Calculated properties

[r2SCAN] S-decorated O vacancy near the interface of amorphous SiO₂ on amorphous InGaZnO₄, depth in a-SiO₂ = 5.6 Å, relative to interface 1 (remark: one site in one model; not checked against measurements): energy released on binding a free S atom, with the defect in charge state +1 both before and after = 3.72 eV, energy released on binding a free S atom, with the defect in charge state 0 both before and after = 4.93 eV
[r²SCAN+rVV10] shorted capacitor of polar (Pca21) Hf0.5Zr0.5O2 (001) on Ti-ended TiN(111) and under Ta(110), 8 cation planes thick, ordered alloy, rock-salt TiN and bcc Ta strained to fit the film, abrupt single-domain model, polarization counted from cubic fluorite, polarized away from the top interface, at the interface that the polarization points toward (remark: not checked against measurements; the film became distorted at an interface; the film reconstructed here): interfacial separation (outermost film cations to first electrode plane) = 2.63 angstrom, rumpling of the electrode's first atomic plane = 0.19 angstrom, electrode Bader charge (half nearest the interface) = 5.92 e/nm², average Bader charge of the film's outermost O atoms = -1.42 e, largest outward offset of the film's O from its terminal cation layer = 1.54 angstrom
[binary-encounter-Bethe (BEB) theory on G0W0 levels//ωB97X-D3(BJ)] gaseous GaOCl, name: chlorooxogallium (remark: not checked against measurements): electron-impact total ionization cross section (TICS) at 12 eV = 0.225 Å², electron-impact total ionization cross section (TICS) at 15 eV = 1.07 Å², electron-impact total ionization cross section (TICS) at 20 eV = 2.84 Å², electron-impact total ionization cross section (TICS) at 30 eV = 5.17 Å², electron-impact total ionization cross section (TICS) at 50 eV = 7.27 Å², electron-impact total ionization cross section (TICS) at 70 eV = 7.83 Å²
[PBEsol] interfacial C at coincident Cu(111)/W(110), A = 1.11 nm² per solute, coincidence lattice of 10:8 surface meshes, azimuthal rotation 5.3°, W strained by -0.3% and -2.3% (remark: the same calculation in r2SCAN missed its lab check; an idealized interface, with no sites tried inside the W; the conductor would break within itself first): Rice-Wang change in work of separation per solute atom, solute on the W fracture surface (negative if embrittling) = -0.88 eV
[HSE06 ΔSCF on r²SCAN+rVV10 geometries] GaN(101̄0) slab with each top Ga terminated by a single NH₂ and each top N by a single H, surface N atom (bonded to 3 Ga, and to Ga of the adsorbate; 1.7 Å below the adsorbate-free surface's top heavy atom) beside the adsorbed product of the step N-GaMe2* + NH3 → N-GaMe(NH2)* + CH4 (earlier: GaMe3 binds at N-H and loses Me as CH4), coverage = 1.01/nm2 (remark: its lab check passed, but had no case like this; the product may have lower forms): N 1s binding energy (referenced to the vacuum level of the adsorbate-free surface, calibrated to one measured line) = 401.25 eV, XPS chemical shift of N 1s from the substrate component = 0.07 eV
[RPBE] Pt, (Ni_{Pt} + V_{Pt}) complex, at the global minimum of its migration energy profile (remark: a rival form or path lies close; the same calculation in PBEsol missed its lab check): relaxation volume ΔV_rel = -10.7 Å^3
[PBEsol on HSE06 geometries] α-Al₂O₃ (R3̄c), (Ga_{Al} + Zn_{Al}) complex, charge 0, spin 1/2, about C1 symmetry, nucleus: Ga with 6 O at 1.89 to 2.09 Å, part of the defect, 4.26 Å from the atom with the most spin (remark: HSE06, which gave the structure, may spread the hole too far; the isotropic part lacks core polarization): ⁶⁹Ga isotropic hyperfine coupling = -15.1 MHz, b(⁶⁹Ga) (axial hf term, A∥ = a + 2b) = 0.28 MHz
[HSE06 ΔSCF on r²SCAN+rVV10 geometries] bare, unpassivated (1̄11) surface of the monoclinic polymorph of ZrO₂, surface Zr atom (bonded to 6 O, and to C and F of the adsorbate; 1.3 Å below the adsorbate-free surface's top heavy atom) beside intact adsorbed hexafluorobutadiene, coverage = 0.75/nm2 (remark: its lab check passed, but had no case like this; its calibration, in a metal, may not carry over; at best metastable, as a reacted form is lower; less sure for a transition metal in a compound): Zr 3d5/2 binding energy (referenced to the vacuum level of the adsorbate-free surface, calibrated to one measured line) = 186.47 eV
[r2SCAN] amorphous 4:1:1 indium-gallium-zinc oxide, In atom (bonded to 5 O; 3.62 Å from the defect) at interstitial H (charge +1; as a hydroxyl; nearest metals Zn at 2.3 Å, Ga at 2.5 Å, In at 2.6 Å, In at 3.4 Å and In at 3.4 Å) (remark: not checked against measurements; a learned potential made the glass; includes a lasting rearrangement of the glass; without the cell's charged background, about 0.2 eV higher per unit of positive charge; with the core hole its sign may differ): initial-state indium 1s core-electron binding energy minus its mean value in the film without defects = 0.27 eV, In 1s binding energy shift in the initial-state approximation, relative to the same atom without the defect = -0.17 eV
[r²SCAN with half a core hole] amorphous ternary oxide containing indium and zinc in a mole ratio of 2 to 1, O atom (neighbours Zn at 1.95 Å (which has 4 O), Zn at 1.99 Å (4 O), In at 2.14 Å (5 O), In at 2.52 Å (6 O); 3.9 Å from the defect) at an O vacancy (charge +2; the missing O was bonded to 4 In; nearest metals In at 2.3 Å, In at 2.4 Å, In at 2.5 Å, In at 2.8 Å and Zn at 3.4 Å) (remark: such values missed their lab check; a learned potential made the glass): chemical shift of the O K absorption edge onset vs. the same atom with the defect absent = 0.14 eV, shift of the intensity-weighted mean energy of the O K-edge absorption vs. the same atom with the defect absent = -0.11 eV
[PBE0-D3(BJ) on r²SCAN+rVV10 geometries] amorphous WO3, reaction W-O + HBr → W-Br + H-O of one molecule with one W-O bond, at one 1.91 Å bond picked as typical, with the attacked W bonded to 5 O, and the leaving O to 2 W at an angle of 108° to the bond (remark: barely checked against measurements; a learned potential made the glass; its cells are open ones, with large voids; probably about 0.2 eV too low, to judge by coupled cluster on molecules; the search is unsure in glasses with a metal; the attacked bond doesn't fully break): transition-state energy relative to the gas-phase molecule and pristine glass = 0.35 eV, activation barrier ΔE‡ referenced to the molecule's most stable precursor state at the bond = 0.84 eV
[r2SCAN] Mg_i in amorphous ZrO₂, in charge state +2, mean value across supercells (remark: a learned potential made the glass): q_Bader(Mg) at the migration saddle = 1.74 e, net spin moment at the migration saddle point = 0.0 μB, Mg nearest-neighbor distance at the top of the migration barrier = 1.87 angstrom, E_strain of the glass (transition state of migration) = 3.95 eV
[HSE06] m-HfO₂, (W_{Hf} + V_{Hf}) complex, N↑ − N↓ equivalent to 0 μB at q = 0 and 1 μB at q = -1 (remark: one charge is never the lowest (negative U); one vibration describes it poorly; from an extrapolated curve; such values missed their lab check): S (q = 0, from the q = -1 geometry) = 46
[RPBE//rev-vdW-DF2] reaction NiH(tmeda)Cl* + H* → Ni(tmeda)Cl* + H2* on Al-terminated Ni2Al3(10-11), tmeda: tetramethylethylenediamine (remark: this method puts whole depositions too far uphill): ΔE_r (each adsorbed species calculated separately) = 0.61 eV
[r²SCAN+rVV10] (2×1)-reconstructed Ge(100) surface with one OH/H pair on every dimer and all OH on the same side of the row, etch step (*Ge)2(*GeH)Ge(OH) + HF(g) → (*Ge)2GeF(OH) + *GeH2 (HF breaking the Ge-Ge dimer bond), at the Ge that loses its 2.51 Å bond, starting from O at 1.80 Å and Ge at 2.44, 2.45, 2.51 Å, 1.28 nm² surface cell: Ge-F distance at the transition state (a bond that the reaction forms) = 2.37 Å, Ge-H distance at the transition state (a bond that the reaction forms) = 2.08 Å, scissile F–H bond length in the transition structure = 1.00 angstrom, TS bond distance of the Ge–Ge bond cleaved in the reaction = 3.45 angstrom
[r²SCAN+rVV10] amorphous SiO2 with 4.1 OH per nm², band of the O-H stretch of hydrogen-bonded OH bonded to Si (the lower in wavenumber of 2 such; one mode per cell) at the reacting site after the step O-H* + SiH3(NiPr2) → O-SiH3* + HNiPr2, 1.5 nm² cell (remark: not checked against measurements; one small patch, and a learned potential made the glass; the product may have lower forms): surface-normal component of the infrared intensity per cell = 0.0 km/mol
[r²SCAN on HSE06 geometries] A-La₂O₃, (Al_{La} + Hᵢ) complex, charge 0, spin 1/2, about C1 symmetry, nucleus: La with 7 O at 2.41 to 2.99 Å, 3.8 Å from the atom with the most spin (remark: this charge is never the stable one; the cell is far too small for this state): Voronoi spin population of the atom = 0.122 electrons
[HSE06] zinc blende Si₀.₅Ge₀.₅, Cd_{Si}, an ordered alloy, charge 0, spin 1, about C3v symmetry, nucleus: Ge with 4 Si at 2.40 to 2.41 Å, 3.81 Å from the atom with the most spin, mean of 6 alike (remark: the ground state is unsure; probably depends on the cell's size; the isotropic part lacks core polarization): germanium-73 hyperfine tensor eigenvalue closest to zero = -1.33 MHz, germanium-73 hyperfine tensor eigenvalue with the middle absolute value = -1.40 MHz, largest-magnitude principal value of the ⁷³Ge hyperfine tensor = -4.62 MHz
[HSE06 on r²SCAN geometries] amorphous ternary oxide containing gallium and zinc in a mole ratio of 1 to 5, Zn atom (neighbours O at 1.94, 1.97, 2.04 and 2.05 Å; nearest metal Ga at 3.18 Å; 5.08 Å from the defect) at an O vacancy holding one H (charge 0; as H on metal; the missing O was bonded to 2 Ga and 1 Zn; nearest metals Ga at 1.9 Å, Ga at 2.1 Å, Zn at 2.5 Å, Zn at 2.8 Å and Zn at 2.8 Å) (remark: not checked against measurements; a learned potential made the glass; it may ionize in a larger cell; the isotropic part lacks core polarization; this form is never the stable one in HSE06): A_iso(⁶⁷Zn) = 7.2 MHz, principal ⁶⁷Zn hyperfine coupling constant of smallest magnitude = 6.8 MHz, intermediate-magnitude principal component of the zinc-67 hyperfine interaction = 7.0 MHz, largest-magnitude principal component of the zinc-67 hyperfine interaction = 7.7 MHz
[ωB97X-D3(BJ)] transition state of the gas-phase protolysis Sc(Me-amd)Cp2 + CH3OH → Sc(CH3O)Cp2 + HMe-amd, singlet path; HMe-amd: N,N'-dimethylacetamidine, Me-amd: N,N'-dimethylacetamidinate: imaginary frequency magnitude = 82 1/cm, Hirshfeld partial charge summed over the first reactant's atoms = -0.08 e
[rev-vdW-DF2 on r²SCAN+rVV10 geometries] one Ne atom on free-standing monolayer 1H-MoS2 with two neighbouring S vacancies in the upper face (remark: r2SCAN+rVV10 missed its lab check on the few such cases measured; bonds of the sheet break open; new bonds form within the sheet; partly strain, at r2SCAN+rVV10's lattice constant): transition-state energy E_TS for crossing the membrane, relative to the free gas = 7.22 eV, E_b for crossing the sheet from the upper-side physisorption well = 7.27 eV
[HSE06] vacancy on the Si site near the interface of SiO₂ and relaxed Si₀.₂₅Ge₀.₇₅ (001), in the Si₀.₂₅Ge₀.₇₅, 8.0 Å away from interface 1, site bonded to 3 germanium and 1 silicon atoms (remark: one site in one model; includes a wider rearrangement of the stack; not converged with the cell's size; this method missed its lab check): (-1/-2) charge transition level above the a-SiO₂ VBM = 4.74 eV, conduction band minimum of amorphous SiO₂ minus the (-1/-2) charge transition level = 2.74 eV
[rev-vdW-DF2] reaction Ir(hfac)(CO)2* → Ir(CO)2* + hfac* on Ir(111) precovered with 4.3 C2H5 per nm², 1.61 nm² cell, hfac: hexafluoroacetylacetonate (remark: this method missed its lab check on clean surfaces' barriers; the barrier may be too high, as the path starts above the reactants' lowest state; the clean surface's value is doubtful): transition-state destabilization relative to the clean surface, both energies referenced to the gas (positive = less stable) = 2.29 eV
[transition-state theory on PBEsol with r²SCAN+rVV10's prefactor] atomic Na on a single HfS₂ sheet (1T polytype, isolated adatom) (remark: the same calculation in r2SCAN+rVV10 missed its lab check on barriers; only a scale, as the barrier is under 3 kT): hopping rate per path in the easiest direction at 250 °C = 1.6e+11 s⁻¹, hopping rate per path in the easiest direction at 400 °C = 3.1e+11 s⁻¹